DFT results

Formula  Case  Method  Remark  Result
gas-phase ion-pair formation e⁻ + AlMe(OMe)2 → AlMe(OMe)⁺ + OCH3⁻ + e⁻  -  PBE0-D3(BJ)//ωB97X-D3(BJ)  not checked against measurements  thermochemical threshold at 0 K 9.73 eV
S substituting for Ni at the coincidence interface of NiAl(110) with bcc Ta(110)  areal solute density 1/0.70 nm⁻², commensurate 2:3 surface cells, θ = 0°, ε(Ta) = 0.1%, 0.1%  RPBE  not checked against measurements; an idealized interface, with no sites tried inside the Ta; the solute relaxes over 1 Å off that site  E_seg at the most stable segregation site, relative to a substitutional site in bulk NiAl (negative if bound) -2.11 eV
substitutional Ge at the Si site 3.0 Å below the Co/Si-terminated CoSi(100) surface  -  rev-vdW-DF2  this method missed its lab check on pure metals  seg. energy (ref. like site at depth 4.4 Å, negative favors this site) -0.03 eV
the gas-phase dissociative electron attachment e⁻ + TaCl4(dmp) → TaCl4⁻ + dmp  dmp: 3-dimethylaminopropyl  PBE0-D3(BJ)//ωB97X-D3(BJ)  not checked against measurements; a ground state's spin is unsure  thermochemical threshold at 0 K 1.33 eV